Computed values

Sn₄S₆TeSe (No. 6); LDA (remark: doubtful: it includes the strain energy of another functional's geometry); excess enthalpy over a mechanical mixture of Pmn21 Sn₂S₃Se and Pmn21 Sn₂S₃Te: 1.189 meV/atom